Calculated properties

ScNbF₇ [C2/m, #12] by r2SCAN+rVV10 => magnetization M 0.00 μ_B/atom
Na₄Li₇Cu₃SnTe₉ [C222₁, #20] by r²SCAN => volume per atom 25.0 Å³/atom
Mg₁₁Mn₇V₆O₂₄ [P4̄m2, #115] by r2SCAN+U => calculated band gap 1.30 eV
AgAsSe₃ [P2₁/c, #14], nonmagnetic calculation by r2SCAN+rVV10 => calculated band gap 0.39 eV
CaFe₃Sn₄ [Fmmm, #69] by r²SCAN => modulus of elasticity in shear 36 GPa, elastic modulus 90 GPa
ZrWSe₄ [P312, #149] by r2SCAN+rVV10 => mass density 6.80 g/cc, E_compound − E_competing phases 14 meV per atom, atomization energy per atom 5.28 eV per atom
BeCN₂ [Cc, #9] by r²SCAN => compression modulus 213 GPa
IrO₃F [Imma, #74] by r2SCAN+rVV10 (remark: the magnetic order is undecided) => max. atomic moment 0.56 Bohr magnetons, spontaneous magnetization 0.18 T, abs((N_↑ − N_↓)/(N_↑ + N_↓)) at EF 15 %, energetic preference for ferromagnetism over the lowest-lying alternative ordering -1 meV per magnetic atom